r2SCAN meta-GGA predicts that the (112) Cu₃GeS₄ surface in I4̄2m has a surface energy of 0.59 J m⁻².
r2SCAN meta-GGA predicts that the (241̄) Er₂CO surface in C2/c has a r2SCAN-calculated energy of nondissociative adsorption of H₂ of -0.17 eV.